Computed values

## Na2Be2O3 [P21/c], (001) surface, 9.8 Å film
r²SCAN+D3(BJ) results
electron affinity: 1.19 eV

## AlBN$_{2}$, (11-20) film, ~7 Å thick
HSE06@PBE results
calculated band gap: 3.65 eV